DFT results

RPBE gives fluorine atom occupying an interstitial hole at the (111) twin grain boundary in MnP-type NiSi (one solute atom per 1.14 nm²) (remark: not checked against measurements; the cut leaves faces that lie above the crystal's plain ones) a Rice-Wang change in the work of separation per solute atom (negative if embrittling) (solute at its most stable site on either fracture surface) of -3.65 eV.

ωB97X-D3(BJ) predicts that the formation of CuH(SiH3)Cl from CuCl and SiH4 by gas-phase oxidative addition (remark: a species has a lower, rearranged form; a species is a high-lying triplet, not what would really form) has a Hirshfeld charge on the Cu in the product of 0.39 e.

PBE0-D3(BJ) gives gaseous InH2Me a In-H distance (centre to ligand) of 1.732 Å, a In-C distance (centre to ligand) of 2.153 Å, an intrinsic atomic orbital charge on the central In of 0.71 e and a Bader charge on the central In of 1.15 e.

HSE06 on r2SCAN geometries gives an O atom (bonded to 2 In and 2 Zn; to 2 In and 1 Zn without the defect; 2.74 Å from the defect) at interstitial H (charge -1; as H on metal; nearest metals In at 1.8 Å, In at 2.1 Å, Zn at 2.9 Å, In at 3.4 Å and In at 3.5 Å) in a-InGaZnO4 at a low density of 5.53 g/cm³ (remark: such values missed their lab check; a learned potential made the glass; usually not the lowest form at this charge) a quadrupole coupling C_Q of ¹⁷O of -3.90 MHz.